DFT results

Al4N3P (Cm); PBEsol; bulk modulus: 151 GPa
CoFe2Pd9 (P4/mmm); PET-OMat-S (machine-learned potential); bulk modulus: 144 GPa
Bi2CaO8Sn (Cmmm); r2SCAN; bulk modulus: 144 GPa
CuGe2P3 (Imm2); LDA; bulk modulus: 93 GPa; vs experiment: CuGe2P3 (E1, F-43m): bulk modulus = 86.7 GPa
Au2BaHfSe4 (I222), keeping the BaAg2HfSe4 lattice; PET-OMAD-S (machine-learned potential); bulk modulus: 37 GPa
Al4CuNi5 (P4/mmm); PET-OMat-S (machine-learned potential); bulk modulus: 161 GPa
Li2Ba2SbBi (P-6m2); PET-MAD-S 1.6 (machine-learned potential); bulk modulus: 28 GPa
ordered Hg0.8Zn0.2Se0.2Te0.8 (R3m); Stillinger-Weber (force field); bulk modulus: 46 GPa
CsHgLiTe2 (I-4m2); PET-MAD-S 1.6 (machine-learned potential); bulk modulus: 19 GPa
ordered Hg0.75Cd0.25S (Amm2); Stillinger-Weber (force field); bulk modulus: 67 GPa
Nb6NiV5 (Immm); PBEsol; bulk modulus: 189 GPa
Ga2SSe2 (Cm), keeping the Sb2Se2S lattice; r2SCAN+rVV10 (remark: doubtful: a control may not isolate what it is meant to, or may not be quite as described); bulk modulus: 10 GPa
La2O12Sr2W2Zn (R-3); CHGNet 0.3.0 (machine-learned potential); bulk modulus: 86 GPa
Ge4Mn (Fmmm); MACE-MPA-0 (machine-learned potential); bulk modulus: 72 GPa
Co3FePd (P2_1/m); MACE-MPA-0 (machine-learned potential); bulk modulus: 167 GPa
MoN2V (P-6m2); PET-OMat-S (machine-learned potential); bulk modulus: 347 GPa